First-principles data

Q: What does r2SCAN give for Ga5InSb6 (space group P3m1) (-3% biaxial strain in (10-10), no Poisson relaxation)?
A: The total energy per atom referenced to zero strain is 23.04 meV atom⁻¹ and the avg. in-plane stress (+ = tension) is -4.386 GPa.

Task: estimate the AM05 result for HgSe4SiTl2 (space group I-42m) (under +1.2% shear between [110] and [001]).
Answer: total energy per atom referenced to zero strain 0.080 meV atom⁻¹ and stress in shear 0.084 GPa

Task: estimate the PBEsol result for K3SSc3Se2Te3 (space group Cm) (uniaxially strained by +1.6% along [100]).
Answer: total energy per atom referenced to zero strain 1.299 meV atom⁻¹ and axial stress under uniaxial loading (tensile positive) 0.943 GPa

Q: What does PET-OMat-S (machine-learned potential) give for AlGa2Sb3 (space group I-4m2) (uniaxially strained by +2.4% along [100])?
A: The total energy per atom referenced to zero strain is 3.853 meV atom⁻¹ and the axial stress under uniaxial loading (tensile positive) is 1.662 GPa.

Task: estimate the r2SCAN result for Al2CS (space group P-4m2) (under +2.25% shear between [001] and [110]).
Answer: total energy per atom referenced to zero strain 2.214 meV atom⁻¹ and stress in shear 2.079 GPa

Task: estimate the vdW-DF-C09 result for Sc2AlN3 (space group I4/mmm) (+2.25% uniaxial strain along [001]).
Answer: total energy per atom referenced to zero strain 5.381 meV atom⁻¹ and axial stress under uniaxial loading (tensile positive) 7.039 GPa

Q: What does PBEsol give for K2NaLiSSe (space group Pmm2) (+0.5% biaxial strain in the (100) plane)?
A: The total energy per atom referenced to zero strain is 0.199 meV atom⁻¹ and the avg. in-plane stress (+ = tension) is 0.256 GPa.

Q: What does r2SCAN+D4 give for ZnIn2Se4 (zinc indium selenide) (space group P-42m) (+2% biaxial strain in (001), no Poisson relaxation)?
A: The total energy per atom referenced to zero strain is 5.931 meV atom⁻¹ and the avg. in-plane stress (+ = tension) is 1.687 GPa.

Q: What does MACE-MPA-0+D3(BJ) (machine-learned potential) give for InSbSeTe2 (space group C2/m) (uniaxially strained by +2% along [010])?
A: The total energy per atom referenced to zero strain is 1.557 meV atom⁻¹ and the axial stress under uniaxial loading (tensile positive) is 0.831 GPa.

Task: estimate the r2SCAN result for Cd2Hg2S5Zn (space group I-4m2) (-1.5% biaxial strain in (001), no Poisson relaxation).
Answer: total energy per atom referenced to zero strain 4.601 meV atom⁻¹ and avg. in-plane stress (+ = tension) -2.093 GPa

Q: What does SevenNet-0 (machine-learned potential) give for MgCN2 (magnesium carbodiimide) (space group R-3m) ((11-20) plane strained biaxially by +1%)?
A: The total energy per atom referenced to zero strain is 1.702 meV atom⁻¹ and the avg. in-plane stress (+ = tension) is 2.417 GPa.

Task: estimate the PET-MAD-S 1.6+D3(BJ) (machine-learned potential) result for Mg8SSeTe6 (space group Pm) (uniaxially strained by -1% along [010]).
Answer: total energy per atom referenced to zero strain 0.395 meV atom⁻¹ and axial stress under uniaxial loading (tensile positive) -0.417 GPa